Calculated properties

Formula & Case & Theory & Remark & log10 of the forward rate per vacant site (s⁻¹) from the gas at a reactant partial pressure of 1 Torr and 25 °C & log10 of the forward rate per vacant site (s⁻¹) from the gas at a reactant partial pressure of 1 Torr and 250 °C & log10 of the forward rate per vacant site (s⁻¹) from the gas at a reactant partial pressure of 1 Torr and 600 °C \\
\hline
(100) silicon with a 2×1 dimer reconstruction and every dimer atom singly H-terminated & etch step H2O2(g) → H2O (near the surface, with no covalent bond to it) + O (on a further Si and its neighbour Si), with the surface's Si-Si parted (the first reaction of H2O2 near the Si-Si dimer bond of (*Si)2(*SiH)SiH; biaxially strained by +2%), in-plane cell area of 1.23 nm² & transition-state theory on RPBE//r2SCAN+rVV10 & r2SCAN+rVV10 missed its lab check on barriers; another bond may react more easily & -14.7 & -7.4 & -3.3 \\